DFT results

r2SCAN meta-GGA run on Pd8PtIn2 (C2/m) finished: interband ε2 at 3 eV = 10, interband ε2 at 5 eV = 5.4
r2SCAN+U+rVV10 run on Rb3Mn2Br2Cl5 (I4/mmm) finished: heat of formation = -1.91 eV/atom
r2SCAN meta-GGA run on AlNi2Sc3 (Fd-3m) finished: magnetic moment per atom = 0.00 μB/atom
r2SCAN meta-GGA run on Pd4Pt5Cu (P4/mmm) finished: unscreened Drude plasma energy = 6.57 eV, smallest principal Drude plasma energy ħω_p = 5.77 eV, −ε′/ε″ (633 nm) = 1.1, total solar absorptance of an opaque surface = 22 %, light transmittance τv of a 10 nm layer = 20 %, spectral width of the hyperbolic regime = 0.00 eV
r2SCAN meta-GGA run on SrMg2Ga4Al (R-3m) finished: Ga 4s PDOS per atom integrated over occupied states = 1.4, occupied Ga 4s band center relative to the Fermi level = -5.80 eV, Ga 4p PDOS per atom integrated over occupied states = 2.5, occupied Ga 4p band center relative to the Fermi level = -2.87 eV, Al 3p PDOS per atom integrated over occupied states = 2.1, occupied Al 3p band center relative to the Fermi level = -4.95 eV
r2SCAN meta-GGA run on Ga2MgPt4Y (R-3m) finished: bulk modulus K = 139 GPa
r2SCAN meta-GGA run on AlFe3Sc2 (P6_3/mmc) finished: λ at the reflectance dip = 570 nm, R at the reflectance dip = 54 %
r2SCAN meta-GGA run on RbBeF3 (P212121) finished: ⟨q_Bader⟩(Rb) = 0.92 e, ⟨q_Bader⟩(Be) = 1.78 e, ⟨q_Bader⟩(F) = -0.90 e
r2SCAN shifted to the HSE06 gap run on Cd2H8K3Rb (P-3m1) finished: refractive index perpendicular to the c axis at 589 nm = 1.72, refractive index for 589 nm light polarised parallel to the c-axis = 1.75
r2SCAN meta-GGA run on AgCs2F6Zn (I4/mmm) finished: magnetic moment per atom = 0.00 μB/atom
r2SCAN+rVV10 run on CaCl2·H2O (Pnma) finished: electron effective mass = 0.89 mₑ
r2SCAN+rVV10 shifted to the HSE06 gap run on C10H8N6O4Tl2 (P2_1/c) finished: optical absorption edge at 1 μm⁻¹ (direct transitions only) = 3.37 eV, calculated absorption edge offset above Eg = 0.09 eV, optical absorption edge at 10 μm⁻¹ (direct transitions only) = 4.24 eV, direct-transition absorption coefficient α(589 nm) = 0.00 per μm, maximum theoretical PV efficiency for a 0.5-micrometer-thick absorber (direct absorption only) = 1.8 %